Calculated properties

- GaSb-I, Zn(Ga)-H(i) pair, charge 0, C3v symmetry, atom: the defect's H, with 1 Sb and 1 Zn as neighbours: r2SCAN largest eigenvalue of the on-site force-constant matrix (all other atoms held fixed) 13.5 eV/Å², middle eigenvalue of the on-site force-constant matrix with all other atoms held fixed 0.30 eV/Å², lowest eigenvalue of the single-atom Hessian (all other atoms frozen) 0.30 eV/Å², decrease in harmonic zero-point energy on replacing hydrogen with deuterium 44 meV
- Zn4SeS3 [P-43m], B on S's site, an ordered alloy: G0W0 from r²SCAN + r²SCAN relaxation energies (remark: a charge may not be stable; an unsure finite-size correction; the host's gap may be too narrow; not converged with the cell's size; not checked against measurements) transition level (5+/3+) above Ev 0.22 eV
- amorphous 5:1:3 indium-gallium-zinc oxide, Zn atom (bonded to 4 O; 3.35 Å from the defect) at an O vacancy with one H 3.0 Å away (charge -1; as H on metal; the missing O was bonded to 1 Ga and 2 Zn; the metals nearest to the vacant site are Ga at 1.6 Å, Zn at 1.7 Å, Zn at 2.0 Å, Zn at 3.0 Å and Zn at 3.2 Å): HSE06 on r²SCAN geometries (remark: such values missed their lab check; a learned potential made the glass; it may ionize in a larger cell; metals trap two of the electrons, and in HSE06 such forms are almost never as stable as charge +1) C_Q (e²qQ/h) of ⁶⁷Zn 17.2 MHz
- Ge/GaAs(110) (single adatom, bare surface): r²SCAN+rVV10 (remark: this method missed its lab check on barriers) surface migration energy by the hopping mechanism, easiest direction 0.487 eV, second-lowest directional hopping barrier for surface diffusion 0.998 eV
- C interstitial near the Si(001) interface with Si4O5N2, 0.7 Å into the Si from interface 2, bonded to 1 H + 3 Si at charge +2, bonded to 3 Si at charge -2: TASK (remark: one site in one model; shallow levels aren't counted) charge state stable for all Fermi levels in the Si band gap 0.00 e
- Ti diffusion along the coincidence interface of Cu(111) with Ti-terminated TiN(111), matched at 4:3 surface cells, rotated by 30°, TiN strained by -2.4% and -2.4%: PBEsol (remark: the same calculation in r2SCAN missed its lab check; an idealized interface) ΔE for moving the solute from its most stable bulk Cu site to the segregation site (negative = downhill) -0.13 eV
- wurtzite AlN [P63mc], S on N's site next to a vacancy of Al, net spin 1 μB at charge -1 and 0 μB at charge -2: DD-r²SCAN ΔQ (-1/-2) 1.24 amu^½ Å, max. atomic displacement, -1/-2 0.12 Å
- PH3_ads → PH2_ads + H_ads on aluminum-terminated Ni2Al3(10-11): r²SCAN+rVV10//rev-vdW-DF2 (remark: the same calculation in rev-vdW-DF2 missed its lab check) activation barrier relative to the adsorbed reactant 0.39 eV, transition-state energy referenced to the vapour-phase reactant -0.40 eV